First-principles data

| Formula | Space group | Case | Method | Acceptor ionization energy (0/-1) [eV] | (0/-1) defect level below the bottom of the conduction band [eV] |
|---|---|---|---|---|---|
| As₄CdGe₂Mg | I4̄ | Li_{Cd} | r2SCAN+rVV10 with HSE06 band edges | 0.02 | 1.09 |